Computed values

crystal & space group & system & theory & remark & result \\
\hline
ordered Si0.5Ge0.5 & F-43m, no. 216 & silicon recoil atom, PKA bonded to 4 Ge, 144-atom supercell, T = 0 K, recoil about 3° off [111] and 3° from the direction to a bonded neighbor, impact parameter 0.1 Å with the Ge atom 2.4 Å ahead, single trajectory at a PKA energy of 15.7 eV & r²SCAN & not checked against measurements & maximum potential energy along the trajectory relative to the perfect crystal 13.39 eV \\
HfO2 & Pca21 & Ti on Hf's site, net spin 1 μB at charge +1 and 0 μB at charge 0 & HISS & the same atoms are lower as another defect; such barriers missed their lab check, and real ones can be far lower & classical barrier for hole capture at charge state 0 (configuration-coordinate diagram) 0.03 eV; nonradiative hole capture barrier in the Marcus approximation, charge state 0 before capture 0.03 eV \\
orthorhombic (oIII, Pca2_1) HfO2 with 1.56% of its oxygen sites left vacant without charge compensation & - & (111) film, biaxial misfit strain +2%, Hf32O63 computational cell, one domain, axis 1 longest, P defined relative to fluorite and pointing along axis 3 & LDA & not checked against measurements & e33 piezoelectric coefficient -1.47 C/m2; e31 piezoelectric coefficient -1.72 C/m2; e32 piezoelectric coefficient -1.44 C/m2; e15 piezoelectric coefficient -0.27 C/m2; e24 piezoelectric coefficient 0.73 C/m2 \\
bare (0001) face of ruthenium & - & H2 adsorbed on a full inhibitor layer of 3-hexyne (bound by hexyne → C6H9* + ½ H2; 3.2 per nm²), cell footprint 1.57 nm², gas pressure set to 10 Pa & transition-state theory on optB88-vdW//r²SCAN+rVV10 & r2SCAN+rVV10 missed its lab check on layers' densities and losses & log10(θ) at adsorption-desorption equilibrium for the intact molecule, 250 °C, reactions ignored -6.5 \\
a-Al2O3 (7.2 OH/nm²) & - & reaction [C4H10O3P]* + Mo(cht)(CO)3 → [C4H10O3P]Mo(cht)(CO)2* + CO (Mo(cht)(CO)3 = tricarbonyl(cycloheptatriene)molybdenum) at a full inhibitor layer of butylphosphonic acid (bound by BuPO3H2 + OH* → PC4H10O3* + H2O; 5.4 per nm²), less one molecule per cell,, 1.11 nm² periodic slab model & optB88-vdW//r²SCAN+rVV10 & not checked against measurements; one patch of a glass that a learned potential made; the reference layer relaxed to a lower form; the slab has a lower form & adsorbed-product state energy with respect to the isolated reactants 1.15 eV \\
amorphous-phase In2O3 & - & In atom (bonded to 5 O at 2.09 to 2.16 Å), melt-quench model no. 1, without defects & LAK on r²SCAN geometries & such values missed their lab check, which had only other elements; a learned potential made the glass & ¹¹⁵In quadrupolar coupling constant C_Q 193 MHz \\
bare, distorted (100) surface of cubic TaN & - & C atom (bonded to 3 H and Si, and to Ta of the surface; one of 2 alike) of intact adsorbed SiMe3(NHSiMe3), at a coverage of 0.65/nm² & r²SCAN+rVV10 & the thin slab distorts; the surface is metastable, as it has a lower form; at best metastable, as a reacted form is lower & C-H bond length (min) 1.09 Å; length of the longest carbon–hydrogen bond 1.10 Å; bond length d(C-Si) 1.87 Å; bond length between adsorbate C and surface Ta 2.75 Å; z − z(top heavy atom of the adsorbate-free surface) 2.0 Å \\
antipolar orthorhombic Pbca HfO2 with a lutetium cation fraction of 12.5% and a compensating oxygen-vacancy concentration of 3.12% of O sites & - & zero stress, one Hf28Lu4O62 special quasirandom structure (SQS) & r²SCAN+rVV10 & not checked against measurements & shortest edge length of the pseudo-cubic unit cell 5.028 Å; intermediate pseudocubic lattice parameter 5.096 Å; longest pseudocubic lattice parameter 5.232 Å \\
low quartz (SiO2) & - & phosphorus–nitrogen defect pair (P_Si–N_O), charge -1, spin 1/2, about C1 symmetry, nucleus: Si with 4 O at 1.60 to 1.63 Å, 2.98 Å from the atom with the most spin & HSE06 & this charge is never the stable one; the isotropic part lacks core polarization & ²⁹Si A-tensor principal component of least magnitude 12.1 MHz; ²⁹Si A-tensor principal component of second-largest magnitude 12.6 MHz; largest-magnitude principal value of the ²⁹Si hyperfine tensor 13.9 MHz \\
H3PO4-mediated aqueous Si–O bond hydrolysis in the Si(NH2)(OH)2-OSiH3 cluster model of SiO_xN_y & - & explicit solvation by 3 further H2O, 1 mol dm⁻³ etchant, by an associative mechanism & ωB97M-V/SMD//B3LYP-D4 & this method missed its lab check & ΔG of the reactant complex vs. separated reactants (25 °C) 1.7 kJ mol⁻¹; activation free energy from the separated reactants to the first transition state (Si–O bond formation) at 25 °C 13.2 kJ mol⁻¹; Gibbs energy change from the separated reactants to the first intermediate (adduct) at 25 °C 4.2 kJ mol⁻¹; relative Gibbs energy of the adduct INT2 (25 °C, separated reactants as zero) -4.3 kJ mol⁻¹; relative Gibbs energy of intermediate 3 (adduct, 25 °C, separated reactants = 0) 16.2 kJ mol⁻¹; G_rel of the 4th TS (Si–O bond-breaking step, 25 °C, separated reactants as reference) 39.1 kJ mol⁻¹ \\
Na–Si pair (neutral atoms, isolated) & - & lowest-energy electronic solution found, vs. two non-interacting atoms & scalar-relativistic r²SCAN & not checked against measurements & interatomic potential at 0.35 Å 1023.9 eV; interatomic potential at 0.4 Å 740.0 eV; interatomic potential at 0.45 Å 557.5 eV; interatomic potential at 0.5 Å 436.6 eV; interatomic potential at 0.6 Å 273.5 eV; interatomic potential at 0.7 Å 159.0 eV \\
monoclinic Ga2O3 & - & arsenic substituting for oxygen (As_O), charge -1, on the O site with 3 Ga at 1.84 to 1.94 Å, atom: As with 5 Ga at 2.25 to 2.73 Å and 4 O at 2.82 to 2.85 Å, part of the defect & PBEsol ΔSCF on r²SCAN geometries & such values missed their lab check & As 3d binding energy minus that of arsenic substituting for gallium in charge state +2 -6.13 eV \\
surface step Al(C2H5)2* + RhF6* → Al(C2H5)2F* + RhF5* on the Al/Rh-terminated (110) face of RhAl & - & - & harmonic transition-state theory on rev-vdW-DF2 & this method missed its lab check on barriers; only an estimate, as no saddle converged & log10 of the site-normalized backward rate constant in s⁻¹ at unit coverages, 300 °C -23.5 \\
Ti(N(CH3)2)2Cl2 adsorbed on Si-terminated C54-TiSi2(111) precovered with 17.6 Si per nm² & - & periodic surface cell of 1.36 square nanometres & r²SCAN+rVV10//rev-vdW-DF2 & the same calculation in rev-vdW-DF2 missed its lab check on clean surfaces; the surface itself rearranges; the layer rearranges into a lower form than its reference; the layer has a lower arrangement that the search missed; the search may have missed a lower arrangement of the layer; it binds differently on the clean surface & ΔE_ads relative to the clean surface (positive = weaker adsorption) 1.02 eV \\
dissociation of AlBrI into AlI and Br in the gas phase & - & - & CCSD(T)//ωB97X-D3(BJ) & not checked against measurements & BDE at 0 K 2.36 eV \\
gaseous BiCl2⁻ & - & triplet, anion of: bismuth dichloride & ωB97X-D3(BJ) & - & harmonic frequency ω_1 (of 4 modes, lowest first) 43 cm^-1; harmonic frequency ω_2 (of 4 modes, lowest first) 45 cm^-1; harmonic frequency ω_3 (of 4 modes, lowest first) 194 cm^-1; harmonic frequency ω_4 (of 4 modes, lowest first) 238 cm^-1 \\
SiCl3⁻ + SiH3 channel of dissociative attachment to Si(SiH3)Cl3 in the gas phase & - & - & ωB97M-V//ωB97X-D3(BJ) & not checked against measurements & thermodynamic threshold (T = 0 K) 0.33 eV \\
single lead atom on free-standing graphene with a four-atom vacancy centred on one C with its three neighbours, its 6 edge atoms each bonded to one H & - & - & HSE06+rVV10 on r²SCAN+rVV10 geometries & the same calculation in r2SCAN+rVV10 missed its lab check & binding energy at the most stable site, relative to the free atom (positive = bound) 1.47 eV; energy at the penetration transition state, referenced to the free atom 0.28 eV; relative energy of the deepest site (zero: adatom on pristine sheet) -1.01 eV; transition-state energy of through-layer migration, adatom on the pristine layer as reference 0.74 eV \\
the gas-phase dissociation HfCl2I → HfClI + Cl & - & - & PBE0-D3(BJ)//ωB97X-D3(BJ) & not checked against measurements & BDE at 0 K 5.24 eV \\
amorphous Si3N4 with 4.3 NH2 and 4.3 NH per nm² & - & reaction [C5H7O2]* + Ru(chd)(CO)3 → [C5H7O2]Ru(chd)(CO)2* + CO (Ru(chd)(CO)3 = tricarbonyl(1,3-cyclohexadiene)ruthenium) at a full inhibitor layer of acetylacetone (enol) (bound by Hacac + NH2* → C5H7O2* + NH3; 3.4 per nm²), 1.16 nm² cell, gas at 10 Pa & transition-state theory on ωB97M-V//r²SCAN+rVV10 & not checked against measurements; its edge-sharing tetrahedra may be unusually reactive; one patch of a glass that a learned potential made; the slab has a lower form; with estimated vibrations & Arrhenius activation energy for desorption of the gaseous product at 250 °C 0.14 eV; 250 °C desorption rate constant of the gaseous product, as log10(k/s⁻¹) 12.6 \\
CH3NH2(a) → CH3NH(a) + H(a) on the Al-terminated (110) face of Al3Ta & - & - & harmonic transition-state theory on optB88-vdW//rev-vdW-DF2 & the same calculation in rev-vdW-DF2 missed its lab check on barriers & log10 kf(200 °C) in s⁻¹ 2.8; log10 kf(300 °C) in s⁻¹ 4.7; log10 kf(400 °C) in s⁻¹ 6.0; log10 of the probability of reaction per surface impingement from the gas at 300 °C -2.8 \\
anatase TiO2:Al (2 Al replacing Ti, 1 O vacancy, 12-formula-unit cell) & - & one SQS supercell relaxed to zero stress, P1 symmetry, parent anatase axes, a ≤ b & GGA-PBEsol & not checked against measurements; an anion lies between two sites, so this means little; includes local shifts around the defects & mean polar off-centring of titanium along the a axis 0.000 Å; polar displacement parallel to b averaged over titanium sites 0.007 Å; c component of the average Ti polar displacement 0.033 Å; ionic polarization P_ion (nominal charges) 9.1 μC cm⁻² \\
cyclic CH2CH2CH2CHCH adsorbed on the Ir(111) surface & - & - & optB88-vdW//rev-vdW-DF2 & the same calculation in rev-vdW-DF2 missed its lab check & adsorption energy, with more negative values meaning stronger binding -1.52 eV; formation energy (reference species: CH4(g), H2(g)) 3.28 eV \\
Cl-covered Pd(110) at a coverage of 14.0 Cl atoms/nm², starting from the clean surface & - & reaction HCl(g) → Cl(surface) + 1/2 H2(g), in-plane supercell area: 0.86 nm2 & r²SCAN+rVV10 & this method missed its lab check; a rebuilt layer, which a real surface needn't reach; its electronic state is in doubt; r2SCAN+rVV10's magnetism here may be an artefact & integral reaction energy at this coverage, averaged from zero coverage -0.52 eV \\
the gas-phase ion-pair formation e⁻ + CF3Cl → CF2Cl⁺ + F⁻ + e⁻ & - & - & PBE0-D3(BJ)//ωB97X-D3(BJ) & not checked against measurements & thermodynamic threshold (T = 0 K) 10.41 eV \\
reaction CoF(CO)3(g) + e⁻ → Co(CO)3⁺(g) + F⁻(g) + e⁻ & - & - & r²SCAN-D4//ωB97X-D3(BJ) & not checked against measurements; a ground state's spin is unsure & thermodynamic threshold (T = 0 K) 8.66 eV \\
CoSi & P213, no. 198 & cobalt-on-silicon-site plus silicon monovacancy pair & PBEsol + transition-state theory with r²SCAN vibrations & the same calculation in r2SCAN missed its lab check on diffusion in compounds; uses lower magnetic states in which it wasn't relaxed & log10 of the defect diffusion coefficient in cm²/s at 300 °C -12.2 \\
a-InGaZnO4 model prepared by cooling at 3 K/ps & - & O atom (bonded to 2 In and 2 Ga; to 1 In and 2 Ga without the defect; 3.13 Å from the defect) at an O vacancy holding one H (charge +1; as H on metal; the missing O was bonded to 2 In, 1 Ga and 1 Zn; nearest metals In at 2.1 Å, Zn at 2.2 Å, Ga at 2.2 Å, In at 2.8 Å and Ga at 3.3 Å) & r²SCAN & not checked against measurements; a learned potential made the glass; includes a lasting rearrangement of the glass; without the cell's charged background, about 0.2 eV higher per unit of positive charge; with the core hole its sign may differ & O 1s binding energy shift without final-state effects, relative to the O average in the defect-free film 0.48 eV; initial-state ΔBE(O 1s) vs. the same atom without the defect 0.27 eV \\
RhSi & Pnma, no. 62 & tungsten substituting for rhodium (W_Rh) & GGA-PBEsol & not checked against measurements & formation energy above that of the most favorable W site, at the Rh-rich extreme where the formation energy of a native defect falls to zero 2.33 eV; formation energy above that of the most favorable W site, at the Si-rich extreme where the formation energy of a native defect falls to zero 0.00 eV; formation energy above that of the most favorable W site, for chemical potentials at the middle of their allowed range 0.00 eV \\
a-InGaO (In:Ga = 1:1) & - & Ga atom (neighbours O at 1.87, 1.88 and 1.91 Å; nearest metal Ga at 3.19 Å; 1.82 Å from the defect) with the most spin in its sphere at an O vacancy (charge +1; the missing O was bonded to 3 In and 1 Ga; nearest metals Ga at 1.8 Å, In at 2.3 Å, In at 2.6 Å, In at 2.7 Å and Ga at 3.6 Å) & HSE06 on r²SCAN geometries & a learned potential made the glass; this form is never the stable one in HSE06 & atomic s spin population ρs in the PAW sphere 0.124 electrons; p spin population ρp inside the atom's PAW sphere 0.099 electrons; d component of the site-projected spin magnetisation (PAW sphere) 0.009 electrons \\
antifluorite Rh2As & - & cell and coordinates from the r²SCAN meta-GGA & r²SCAN + spin-orbit coupling & - & ρ₀λ product (constant mean free path approximation) 10.4 ×10⁻¹⁶ Ω m² \\
methyl-terminated OSG (SiCOH) with Me/Si ≈ 0.33 (Si30C10O55H30 cell) & - & reaction Si-CH3 + H2 → Si-H + CH4 of one molecule with one Si-CH3 bond, for one 1.83 Å Si–C bond selected for low product energy, attacked Si coordinated by 3 O and 1 C, leaving C by 3 H and 1 Si, at 110°, 111° and 112° to the breaking bond & PBE0-D3(BJ) on r²SCAN+rVV10 geometries & not checked against measurements; the glass is a bond-switching model & insertion energy of the intact molecule from the gas phase to a site beside the bond in the empty glass 0.20 eV \\